[PW91] ε-Cu3Sb [Pmmn], (100) surface, 4.3 Å film: density of states within about 0.2 eV of the Fermi level = 0.170 states/eV per atom
[PBE] InLaPd2 [P6_3/mmc], (10-10) slab, 4.0 Å thick film: density of states within about 0.2 eV of the Fermi level = 0.721 states/eV per atom
[PBEsol] MnP-type palladium monosilicide [Pnma]: density of states within about 0.2 eV of the Fermi level = 0.253 states/eV per atom
[MS2] InMgRuZr [P4mm]: density of states within about 0.2 eV of the Fermi level = 0.498 states/eV per atom, mean Fermi velocity = 4.338 10⁵ m/s
[RPBE] BLaNNi [P4/nmm]: density of states within about 0.2 eV of the Fermi level = 0.455 states/eV per atom
[PBEsol] C4Ti2WZr [R-3m], (11-20) slab, 6.2 Å thick film: density of states within about 0.2 eV of the Fermi level = 0.394 states/eV per atom
[PBE] C4NbZr3 [R-3m], (11-20) slab, 8.2 Å thick film: density of states within about 0.2 eV of the Fermi level = 0.314 states/eV per atom
[PBE] GeSn [Fmmm], (100) slab, 5.5 Å thick film (remark: doubtful): density of states within about 0.2 eV of the Fermi level = 0.461 states/eV per atom
[PBEsol] GePdPtSi [Pmn2_1]: density of states within about 0.2 eV of the Fermi level = 0.244 states/eV per atom
[PBEsol] ZrCuSiAs [P4/nmm], (100) surface, 3.6 Å film: density of states within about 0.2 eV of the Fermi level = 0.642 states/eV per atom
[PBEsol] AlCoCu [I4mm], (110) slab, 4.0 Å thick film: density of states within about 0.2 eV of the Fermi level = 0.932 states/eV per atom, spin polarisation near the Fermi level = -45.43 %, largest spin moment on one atom = 1.121 μB
[LDA] BiVN2F2 [Cmmm]: density of states within about 0.2 eV of the Fermi level = 0.578 states/eV per atom, spin polarisation near the Fermi level = 43.89 %, largest spin moment on one atom = 0.979 μB